DFT-r2SCAN gives a Pt interstitial defect in alpha-quartz silica [P3_221] (charge +2, atom: O with 2 Si at 1.69 Å and 1 Pt at 2.00 Å, 2.0 Å from the defect) a QTAIM atomic charge of O in the ground state of -1.43 e and a Δq_Bader(O) relative to the pristine bulk of 0.19 e. DFT-r2SCAN predicts that C on O's site in beta-Ga2O3 [C2/m] (charge +4, on the O site with 3 Ga at 1.84 to 1.94 Å, atom: O with 1 C at 1.28 Å and 1 Ga at 2.17 Å, 1.3 Å from the defect) has a QTAIM atomic charge of O in the ground state of -1.28 e and a Δq_Bader(O) relative to the pristine bulk of 0.03 e. DFT-r2SCAN gives Al on Ge's site in α-quartz GeO2 [P3121] (charge -1, atom: O with 1 Ge at 1.71 Å and 1 Al at 1.75 Å, 1.8 Å from the defect) a QTAIM atomic charge of O in the ground state of -1.40 e and a Δq_Bader(O) relative to the pristine bulk of -0.14 e. r2SCAN on r2SCAN+rVV10 geometries predicts that a surface O atom (bonded to 3 Zr; 1.8 Å below the surface's top heavy atom; one of 4 alike) of hydroxylated (001) surface of monoclinic ZrO2 with 7.5 bridging OH groups per nm² has a Q_Bader of O (ground state) of -1.32 e and a Bader charge on O in the core-hole state, including the charge of the hole of -0.81 e. r2SCAN on r2SCAN+rVV10 geometries predicts that an O atom (in O3Ru; bonded to Ru, and to Si of the surface) of reacted RuO4 (split into O3Ru (on Ge and Si) and O (on Si)) on Si0.5Ge0.5(100)-(2×1), with one H on each dimer atom (coverage 0.82 per nm²) (remark: one random arrangement of the alloy; other products may be lower) has a Q_Bader of O (ground state) of -1.31 e, a Bader charge on O in the core-hole state, including the charge of the hole of -0.81 e and a screening electrons gained by the adsorbate with the core hole (Bader count, which overstates charge transfer) of 0.44. r2SCAN on r2SCAN+rVV10 geometries gives an O atom (in C5MoO5; bonded to C; O-C 1.14 Å; one of 2 alike) of the adsorbed product of the step Mo(CO)6 → Mo(CO)5* + CO on hydroxylated monoclinic HfO2(-111) surface (2.3 terminal OH/nm², 2.3 bridging OH/nm²) (0.76 nm⁻² coverage) (remark: the product may have lower forms) a Q_Bader of O (ground state) of -1.15 e, a Bader charge on O in the core-hole state, including the charge of the hole of -0.69 e, a screening electrons gained by the adsorbate with the core hole (Bader count, which overstates charge transfer) of 0.15 and a CLS_max − CLS_min for O 1s over like atoms (initial state) of 0.13 eV. DFT-r2SCAN gives an O-on-N antisite defect in sinoite (disilicon dinitride oxide) (defect charge of -1) (remark: the vacancy's electrons may be shared out unevenly) a Bader charge of one O atom 0.6 Å from the defect center of -1.65 e, a Bader charge of one Si atom 1.4 Å from the defect center of 2.77 e, a Bader charge of one Si atom 1.8 Å from the defect center of 3.15 e, a Bader charge of one Si atom 2.2 Å from the defect center of 2.02 e, a Bader charge of one O atom 2.5 Å from the defect center of -1.61 e and a Bader charge of one N atom 2.6 Å from the defect center of -2.29 e. r2SCAN on r2SCAN+rVV10 geometries gives a surface O atom (bonded to 3 Ir, and to Ti of the adsorbate; 0.1 Å above the adsorbate-free surface's top heavy atom) beside intact adsorbed TiCl4 on O-covered Ir(111) (0.25 ML, fcc sites, 2×2) (0.98 nm⁻² coverage) a Q_Bader of O (ground state) of -0.97 e and a Bader charge on O in the core-hole state, including the charge of the hole of -0.71 e. DFT-r2SCAN predicts that a vacant O site next to a substitutional Mg impurity at the Ti site in anatase titanium dioxide (defect charge of 0) has a mean Bader charge on the 2 O atoms in the lower-valued of 2 groups at 4.0 Å from the defect centre of -1.18 e, a Bader charge of one O atom 4.0 Å from the defect center (higher value of the 2 types at that distance) of -1.12 e and a Bader charge of one O atom 4.1 Å from the defect center of -1.13 e. r2SCAN on r2SCAN+rVV10 geometries predicts that an O atom (bonded to 2 O, and to Rh of the surface) of intact adsorbed O3 on clean Rh(111) (1.01 nm⁻² coverage) (remark: at best metastable, as a reacted form is lower) has a Q_Bader of O (ground state) of -0.10 e, a Bader charge on O in the core-hole state, including the charge of the hole of -0.11 e and a screening electrons gained by the adsorbate with the core hole (Bader count, which overstates charge transfer) of 0.86. r2SCAN on r2SCAN+rVV10 geometries predicts that an O atom (bonded to C and Ti) of intact adsorbed Ti(OMe)4 on clean (110) surface of RuAl (1.00 nm⁻² coverage) has a Q_Bader of O (ground state) of -1.16 e, a Bader charge on O in the core-hole state, including the charge of the hole of -0.70 e and a screening electrons gained by the adsorbate with the core hole (Bader count, which overstates charge transfer) of 0.63. r2SCAN on r2SCAN+rVV10 geometries gives an O atom (bonded to H and C; donating an H bond to O) of intact adsorbed acetylacetone (enol) on bare CoSi2(111), ending in a Si-Co-Si trilayer (coverage 0.91 per nm²) a Q_Bader of O (ground state) of -1.23 e, a Bader charge on O in the core-hole state, including the charge of the hole of -0.80 e and a screening electrons gained by the adsorbate with the core hole (Bader count, which overstates charge transfer) of 0.67. DFT-r2SCAN predicts that Li on Zn's site next to W on In's site in InGaZnO4 [P2/m] (Ga and Zn ordered in rows, charge +2, on the In site with 6 O at 2.15 to 2.21 Å, atom: O with 1 W at 1.84 Å, 1 Li at 2.22 Å and 2 In at 2.29 to 2.42 Å, 1.8 Å from the defect) has a QTAIM atomic charge of O in the ground state of -1.14 e and a Δq_Bader(O) relative to the pristine bulk of 0.14 e. r2SCAN on r2SCAN+rVV10 geometries gives a surface O atom (bonded to 4 Mg, and to W of the adsorbate; 0.5 Å above the adsorbate-free surface's top heavy atom) beside intact adsorbed WF6 on clean (100) surface of MgO (0.71 nm⁻² coverage) (remark: a bond of the surface opens) a Q_Bader of O (ground state) of -1.35 e. DFT-r2SCAN predicts that migration of the O interstitial in nickel monoaluminide [Pm-3m] (O surrounded by 3 Al and 2 Ni at the rate-determining saddle point for three-dimensional diffusion) has a partial charge on oxygen from Bader analysis of -1.62 e and an O Bader volume of 9.9 Å3. r2SCAN on r2SCAN+rVV10 geometries predicts that a surface O atom (bonded to 3 Al, and to C of the adsorbate; level with the adsorbate-free surface's top heavy atom) beside intact adsorbed CO2 on bare α-Al2O3(0001) (coverage 0.73 per nm²) has a Q_Bader of O (ground state) of -1.43 e and a Bader charge on O in the core-hole state, including the charge of the hole of -0.84 e. DFT-r2SCAN predicts that a native O interstitial next to a H interstitial defect in hexagonal lanthanum oxide [P-3m1] (charge +1, on the O site with 6 La at 2.73 Å, atom: O with 1 O at 1.47 Å and 4 La at 2.46 to 3.13 Å, bonded to the defect's own O) has a QTAIM atomic charge of O in the ground state of -0.77 e and a Δq_Bader(O) relative to the pristine bulk of 0.67 e. DFT-r2SCAN gives a native O interstitial in B4 zinc oxide (defect charge of 0) a Bader charge of one O atom 0.0 Å from the defect center of -0.72 e, a Bader charge of one O atom 1.5 Å from the defect center of -0.70 e, a mean QTAIM charge q(Zn) of 2 atoms 1.9 Å from the centre of the defect of 1.28 e, a Bader charge of one Zn atom 2.6 Å from the defect center of 1.30 e, a Bader charge of one Zn atom 2.7 Å from the defect center of 1.28 e and a mean QTAIM charge q(O) of 2 atoms 2.8 Å from the centre of the defect of -1.27 e. r2SCAN on r2SCAN+rVV10 geometries gives an O atom (bonded to C) of intact adsorbed CO on Ru(0001), with a quarter layer of O in hcp hollows (2×2) (coverage 0.99 per nm²) a Q_Bader of O (ground state) of -1.12 e, a Bader charge on O in the core-hole state, including the charge of the hole of -0.71 e and a screening electrons gained by the adsorbate with the core hole (Bader count, which overstates charge transfer) of 0.89. r2SCAN on r2SCAN+rVV10 geometries predicts that an O atom (bonded to H and C, and to Ti of the surface; donating an H bond to N) of intact adsorbed BuOH on bare TiN(100) (coverage 0.86 per nm²) (remark: the hole is probably overscreened in this small cell) has a Bader charge on O in the core-hole state, including the charge of the hole of -0.90 e and a screening electrons gained by the adsorbate with the core hole (Bader count, which overstates charge transfer) of 0.61. DFT-r2SCAN gives an O atom (bonded to 2 Hf at 1.97 Å with an angle of 157°; 3.2 Å from the defect's centre; 4.5 Å into the amorphous HfO2 from the electrode's outer plane) at Al on Hf's site (2.4 Å into the amorphous HfO2 from the electrode's outer plane) in a stack of TiN(001)/a-HfO2/a-SiO2/TiN(001) with 1.7 nm⁻² of excess O (remark: one small model of the interface; includes a wider rearrangement of the stack) a topological (Bader) charge of O in the ground state of -1.28 e and a number of extra electrons on the core-ionised atom in bands within approximately 1 eV of the Fermi level of 0.00. DFT-r2SCAN predicts that a substitutional Si impurity at the Hf site next to a substitutional F impurity at the O site in ordered Hf0.5Zr0.5O2 [Pc] (-1 charge state, polar o-phase, Hf and Zr ordered on alternate (001) planes, O site with O–Hf = 2.13–2.25 Å (×2) and O–Zr = 2.13–2.26 Å (×2)) has a Bader charge of one O atom 2.0 Å from the defect center of -1.48 e, a Bader charge of one O atom 2.3 Å from the defect center of -1.29 e, a Bader charge of one Zr atom 2.4 Å from the defect center of 2.66 e, a Bader charge of one Zr atom 2.7 Å from the defect center of 2.68 e, a Bader charge of one Hf atom 2.7 Å from the defect center of 2.66 e and a Bader charge of one O atom 2.8 Å from the defect center of -1.27 e. DFT-r2SCAN gives migration of the O interstitial in niobium trialuminide [I4/mmm] (highest TS for 2D diffusion in the (001) plane, O coordination: 3 Al) a partial charge on oxygen from Bader analysis of -1.76 e and an O Bader volume of 11.4 Å3. r2SCAN on r2SCAN+rVV10 geometries predicts that an O atom (in C5H3F6O2; bonded to C, and to Si of the surface; accepting an H bond from O) of reacted hexafluoroacetylacetone (enol) (turned into C5H3F6O2 (with H from the slab, on Si)) on hydrogen-terminated silicon (111) with one hydrogen atom on each outermost silicon atom (0.87 nm⁻² coverage) (remark: other products may be lower) has a Q_Bader of O (ground state) of -1.38 e, a Bader charge on O in the core-hole state, including the charge of the hole of -0.82 e and a screening electrons gained by the adsorbate with the core hole (Bader count, which overstates charge transfer) of 0.19.